1. hexagonal La₃RhSn₅ (#189): DFT-r2SCAN Rh–Sn nearest-neighbor distance 2.91 Å, La–Rh nearest-neighbor distance 3.03 Å, smallest tin–tin separation d_min 3.13 Å
2. tetragonal ScTiTaO₆ (#102): DFT-r2SCAN Ti–O nearest-neighbor distance 1.96 Å, Ta–O nearest-neighbor distance 1.97 Å, Sc–O nearest-neighbor distance 2.08 Å
3. YBiS (P4/nmm): r2SCAN+rVV10 Y–S nearest-neighbor distance 2.68 Å, smallest bismuth–bismuth separation d_min 3.31 Å
4. monoclinic Y₆Sn₂AsTe₃ (#12): r2SCAN+rVV10 Y–As nearest-neighbor distance 2.91 Å, Y–Sn nearest-neighbor distance 2.99 Å, Y–Te nearest-neighbor distance 3.11 Å
5. monoclinic Y₂NiPd (#11): DFT-r2SCAN Ni–Pd nearest-neighbor distance 2.72 Å, Y–Ni nearest-neighbor distance 2.92 Å, Y–Pd nearest-neighbor distance 2.92 Å
6. monoclinic BaSbO₃ (#12): DFT-r2SCAN Sb–O nearest-neighbor distance 2.01 Å, Ba–O nearest-neighbor distance 2.81 Å
7. Sc6IrGa5 (Cmmm): DFT-r2SCAN Sc–Ir nearest-neighbor distance 2.82 Å, Sc–Ga nearest-neighbor distance 2.85 Å
8. orthorhombic C₄H₄O₆Pb (#19): r2SCAN+rVV10 H–O nearest-neighbor distance 1.00 Å, H–C nearest-neighbor distance 1.10 Å, C–O nearest-neighbor distance 1.25 Å, Pb–O nearest-neighbor distance 2.51 Å